Simulation summary

| Compound | System | Functional | Remark | Energy of the solute at its most stable segregation site minus that at an interstitial site in bulk NiSi [eV] |
|---|---|---|---|---|
| interstitial C at the coincidence interface of Pnma NiSi(010) with two sheets of graphene | a single solute atom per 1.13 nm², 4:21 in-plane cell ratio, misoriented by 12.6°, graphene strained 2.4%/1% | r2SCAN+rVV10 | not checked against measurements; an idealized interface, with no sites tried inside the graphene | -2.59 |